Simulation summary

We ran r2SCAN+rVV10 on the Fe(110)–Y2Si2O7(111) interface (remark: the interface didn't stay intact) and found that its interface spacing is 1.25 Å.

We ran r2SCAN+rVV10 on the Pt(111)–GaN(10−10) interface and found that its interface spacing is 2.13 Å.